Computed values

Pt6SiGe (space group I-42m, No. 121) by GGA-PBEsol -> mixing enthalpy with respect to I4/mcm Pt3Ge and I4/mcm Pt3Si 2.468 meV per atom